Crystal  Space group  Method  Result
Ag5BiO4  No. 14  HSE06 hybrid DFT  calculated minimum direct energy gap 2.69 eV; calculated fundamental gap including spin–orbit effects 2.53 eV; ρ_calc 7.91 g/cm3; E_compound − E_competing phases 5 meV/atom
CsCuO  No. 63  HSE06 hybrid DFT  calculated minimum direct energy gap 2.26 eV; calculated fundamental gap including spin–orbit effects 2.25 eV